{"formula": "Sc2InGaO6", "sg": "No. 146", "xc": "DFT (PBEsol)", "excess enthalpy over a mechanical mixture of R32 ScInO3 and R32 ScGaO3 [meV/atom]": -2.463}